Computed values

## gas-phase reaction CH3CH2SH + cyclo[OSiH2OSiH2OSiH2] → CH3CH2SSiH2OSiH2OSiH2OH, second reactant: a molecular model of a siloxane ring of three Si; surface modeled: silica
ωB97X-D3(BJ) results
reaction entropy change ΔS at 298 K and a pressure of 1 bar: -149.3 J/(mol K)
ΔZPE of reaction: 7.9 kJ mol⁻¹

## gas-phase ligand exchange between Nb(CH₃)₃Cl₂ and AlH₃ to form NbH(CH₃)₃Cl and AlH₂Cl
ωB97X-D3(BJ) results
reaction entropy change ΔS at 298 K and a pressure of 1 bar: 20.7 J/(mol K)
ΔZPE of reaction: 4.7 kJ mol⁻¹

## the gas-phase ligand exchange NbBr5 + AlI3 → NbBr4I + AlBrI2
ωB97X-D3(BJ) results
reaction entropy change ΔS at 298 K and a pressure of 1 bar: 17.7 J/(mol K)
ΔZPE of reaction: 0.0 kJ mol⁻¹

## the gas-phase reaction CoCp(CO) + cyclo[NHSiH2NHSiH2] → CoH(cyclo[NSiH2NHSiH2])Cp(CO), second reactant: a molecular model of a silazane ring of two Si; surface modeled: silicon nitride
ωB97X-D3(BJ) results
remark: a structure keeps a stray imaginary mode
reaction entropy change ΔS at 298 K and a pressure of 1 bar: -184.7 J/(mol K)
ΔZPE of reaction: 1.6 kJ mol⁻¹

## the gas-phase protolysis Si(CH3)3(N(CH3)2) + HCOOH → Si(CH3)2(N(CH3)2)(OCHO) + CH4
ωB97X-D3(BJ) results
reaction entropy change ΔS at 298 K and a pressure of 1 bar: -30.0 J/(mol K)
ΔZPE of reaction: -1.4 kJ mol⁻¹

## gas-phase reaction HfCpCl3 + Si(NH2)3 → HfCpCl2 + SiCl(NH2)3, second reactant: a molecular model of a K centre, which is a threefold Si with an unpaired electron; surface modeled: silicon nitride
ωB97X-D3(BJ) results
reaction entropy change ΔS at 298 K and a pressure of 1 bar: -7.7 J/(mol K)
ΔZPE of reaction: 3.8 kJ mol⁻¹

## gas-phase ligand exchange between Co(CH₂CHCH₂)(CO)₃ and Si₂H₆ to form CoH(CO)₃ and CH₂CHCH₂SiH₂SiH₃
ωB97X-D3(BJ) results
reaction entropy change ΔS at 298 K and a pressure of 1 bar: 43.9 J/(mol K)
ΔZPE of reaction: -4.8 kJ mol⁻¹

## gas-phase ligand exchange between SiH₂Cl₂ and Al(CH₃)₃ to form SiHCl₂CH₃ and AlH(CH₃)₂
ωB97X-D3(BJ) results
reaction entropy change ΔS at 298 K and a pressure of 1 bar: 6.2 J/(mol K)
ΔZPE of reaction: -0.2 kJ mol⁻¹

## gas-phase silylation Mo(CH2CHCH2)Cp(CO)2 + Si2H6 → Mo(SiH3)Cp(CO)2 + SiH3CH2CHCH2
ωB97X-D3(BJ) results
reaction entropy change ΔS at 298 K and a pressure of 1 bar: 41.7 J/(mol K)
ΔZPE of reaction: -2.4 kJ mol⁻¹

## gas-phase protolysis Pt(acac)2 + CH3OH → Pt(CH3O)(acac) + Hacac, Hacac: acetylacetone (enol), acac: acetylacetonate
ωB97X-D3(BJ) results
reaction entropy change ΔS at 298 K and a pressure of 1 bar: 55.9 J/(mol K)
ΔZPE of reaction: -2.9 kJ mol⁻¹

## gas-phase ligand exchange Ru(C2H5)Cp(CO)2 + BH3 → RuHCp(CO)2 + BH2CH2CH3
ωB97X-D3(BJ) results
reaction entropy change ΔS at 298 K and a pressure of 1 bar: 37.8 J/(mol K)
ΔZPE of reaction: 1.6 kJ mol⁻¹

## the gas-phase reaction Hf(N(CH3)2)3Cp + Si(NH2)4 → Hf(NHSi(NH2)3)(N(CH3)2)3 + CpH, second reactant: a molecular model of an amino group; surface modeled: silicon nitride
ωB97X-D3(BJ) results
remark: the new group bends back onto the metal, which a surface may not allow
reaction entropy change ΔS at 298 K and a pressure of 1 bar: 21.8 J/(mol K)
ΔZPE of reaction: -6.4 kJ mol⁻¹